First-principles data

1. SnCSi$_6$ in R3m, neutral vacant Si site (next to 3 Si and 1 Sn), supercell size: 32 atoms: DFT (PBE) near-Fermi-level density of states (DOS, window half-width ≈ 0.4 eV) 0.240 states/eV per atom
2. Al$_3$InC$_3$ in P$\bar{6}$m2, Sn substituting for Al (4-fold site), x_Sn = 8.33%: DFT (PBEsol) near-Fermi-level density of states (DOS, window half-width ≈ 0.4 eV) 0.220 states/eV per atom